LDA (VWN) gives Mg3SSe2 (P3m1) a harmonic mean of the directional hole effective masses of 0.560 m0.

PBEsol+U predicts that Cd1 O2 Zn1 (P3m1) (under biaxial strain of -0.75% in the (10-10) plane) has a V/N of 13.8 Å³ per atom.

DFT-PBE predicts that hexagonal La2O3 (P-3m1) has a static dielectric constant κ of 30.8. When it is measured, the static permittivity is 30 (hexagonal).

HSE06@PBE predicts that S2 Se4 Sn3 (P3m1) (ε = +1.5% along [1-100], all other strain components zero) has a calculated bandgap of 1.25 eV.

DFT-PBE predicts that SiSH2 (P4/mmm) has a V/N of 12.5 Å³ per atom.

PBE+D3(BJ) gives Mn3 O8 V1 (R-3m) (ε = +2.25% along [11-20], all other strain components zero) an average nearest-neighbor distance ⟨dNN⟩ of 1.918 Å, a minimum first-shell distance around V of 1.921 Å and a longest V bond length in the first coordination shell of 1.944 Å.

DFT-PBEsol predicts that LuIn2AlO6 (R3) has a V/N of 11.7 Å³ per atom.

DFT-PBEsol gives K1 La1 Ru2 Se6 (P4/mmm) an electronic density of states near the Fermi level (within about 0.2 eV) of 1.105 states/eV per atom, a spin polarization around the Fermi energy of -2.59 % and a largest atomic spin magnetic moment of 0.550 Bohr magnetons.

MACE-MPA-0 (machine-learned potential) predicts that CSi9 (I-4m2) has a compression modulus of 88 GPa.

PET-MAD-S 1.6 (machine-learned potential) predicts that Ta3W4 (R3) has a C44 of 80.94 GPa, a Poisson's ratio from the Hill-averaged bulk and shear moduli of 0.312, an isotropic aggregate VP of 4.093 km s⁻¹, a polycrystalline transverse sound velocity of 2.140 km s⁻¹ and a Debye temperature ΘD from the average sound velocity of 278.7 K.

DFT-r2SCAN gives C15 KBi2 a V/N of 36.2 Å³ per atom.

GFN1-xTB (tight binding) gives a freestanding sheet of Si a wavenumber of the lowest-lying optical phonon at the Brillouin zone centre (negative if imaginary) of -104.0 1/cm.